We ran r2SCAN on Ba₂WO₃F₄ (Cc) (remark: signs depend on the cell's orientation) and found that its second-order non-linear optical coefficient d33 is -1.94 pm/V, its second-order non-linear optical coefficient d32 is -1.15 pm/V, its second-order non-linear optical coefficient d13 is 0.63 pm/V, its second-order non-linear optical coefficient d11 is -0.53 pm/V, its second-order non-linear optical coefficient d31 is 0.44 pm/V and its second-order non-linear optical coefficient d12 is 0.23 pm/V. We ran r2SCAN+rVV10 on MnPtS4 (C2/m) (remark: without LO-TO splitting) and found that its maximum zone-center phonon frequency (no LO-TO splitting) is 360 1/cm. We ran r2SCAN+SOC on free holes in zirconium(IV) selenide (R3̄m) (remark: The undoped crystal's own electrons and holes change the coefficient by 10 μV/K or more up to 10¹⁹ per cm³ at 600 K and up to 10¹⁹ at 900 K, and the second set's often at heavier doping and lower temperature too. Those values, of which some even have their sign reversed, hang on the gap, and on giving electrons and holes the same relaxation time. r2SCAN usually makes a gap too narrow. HSE06 gives these bands a gap of 0.71 eV) and found that its peak thermoelectric power factor per relaxation time at 300 K is 8.2 ×10¹⁰ W/(m K² s), its peak thermoelectric power factor per relaxation time at 600 K is 22 ×10¹⁰ W/(m K² s) and its peak thermoelectric power factor per relaxation time at 900 K is 37 ×10¹⁰ W/(m K² s). We ran r2SCAN and r2SCAN+rVV10 on barium calcium zinc phosphide (BaCaZnP₂) (Cmc2₁) and found that its refractive index for light polarized along the a axis is 2.987, its n_b is 2.980 and its refractive index for polarisation parallel to the c-axis is 2.955. When the Sc-Zr-Al compound ScZrAl₄ (F4̄3m) is calculated with r2SCAN, the electron-phonon coupling strength is 0.11, the Σλ_ν/λ for the three lowest phonon branches (ν = 1–3) is 26 %, the superconducting critical temperature T_c is 0.00 K, the T_c^aniso is 0.00 K, the electronic specific heat coefficient γ including electron-phonon enhancement is 5.0 mJ/(K² mol of formula units) and the N(E_F) for both spins is 0.32 per eV per atom. When Cs₂BiWO₄(PO₄) (Ibca) is calculated with r2SCAN, the maximum phonon frequency is 1108 1/cm, the average phonon frequency ⟨ω⟩ is 353 1/cm, the Debye temperature θ_D from the average phonon frequency is 678 K, the largest phonon band gap is 147 1/cm, the vibrational zero-point energy is 65.7 meV atom⁻¹ and the specific heat capacity at constant volume c_V (T = 298 K) is 0.301 kJ/(kg K). We ran r2SCAN on zinc monosulfide (P3m1) (remark: signs depend on the cell's orientation) and found that its piezoelectric modulus d15 is -2.3 pC/N, its piezoelectric modulus d22 is -0.6 pC/N, its piezoelectric modulus d31 is -0.8 pC/N and its piezoelectric modulus d33 is 1.6 pC/N. When orthorhombic magnesium germanium nitride (Pna2₁) is calculated with r2SCAN, the % change in a per 1% change in cell volume is 0.34, the relative change in lattice constant b (%) for a volume expansion of 1% is 0.31 and the relative change in cell parameter c (%) for a relative volume change of 1% is 0.36. Measurements on CaGa2S4 (Fddd) find a static permittivity of 15 (orthorhombic). When calcium gallium sulfide (Fddd) is calculated with r2SCAN, the static ε_r is 10.3. When the 1s core orbital of sodium in Na-Li-Cd compound Na₆LiCd (C2/m) (reference: sodium, in space group 229) is calculated with r2SCAN, the binding energy below the Fermi energy is 1071.52 eV, the binding energy shift ΔE_B is -0.28 eV, the core-level shift excluding final-state screening is -0.23 eV and the screening correction to the initial-state core-level shift is -0.05 eV. When NiMnO2(OH) (Cmc21) (at 300 K) is calculated with r2SCAN+U, the κ_L along a in a single 100 nm grain is 25 W/(m·K), the single-grain lattice thermal conductivity κ_l (b axis, 100 nm grain) is 5.0 W/(m·K) and the intragranular κ_lat along the c axis (grain size 100 nm) is 8.3 W/(m·K). We ran r2SCAN on barium platinate (P6₃mc) and found that its highest LO frequency of the IR-active modes is 628 1/cm.